[HSE06 on r²SCAN+rVV10 geometries] slab model of the orthorhombic Pbcn HfO2 (010) surface (free-standing, 6 cation layers), hkl in the 4.9 × 5.7 × 5.2 Å cell setting, 1 H2O/25 Å² adsorbed on each face (remark: not checked against measurements; it may have no barrier to the lower form; sensitive to the arrangement of H; only metastable; the k-mesh can miss a band edge): two-surface average ionization energy (IE) = 7.83 eV, electron affinity averaged over both surfaces = 1.58 eV, calculated band-gap energy (counting any surface states) = 6.24 eV
[ωB97M-V/SMD//B3LYP-D4] wet-etch step in which aqueous F⁻ together with NH4⁺ breaks the Si-O bond of Si(OSiH3)3-OH (cluster model for SiO2), 3 more waters included explicitly, 1 mol dm⁻³ etchant with its components already associated, proceeds associatively (remark: this method missed its lab check): largest free energy barrier at 25 °C measured from the reactants or any preceding minimum = 58.0 kJ/mol, log10(k_Eyring/s⁻¹) per bond at 25 °C with 1 mol/L pre-associated etchant = 2.6